DFT results

| compound | symmetry | theory | remark | alloy formation enthalpy from the Cmcm parent compounds Zr3AlN and Zr3GaN [meV/atom] |
|---|---|---|---|---|
| Zr6AlGaN2 | Amm2 | r2SCAN-L | doubtful: it includes the strain energy of another functional's geometry | -0.145 |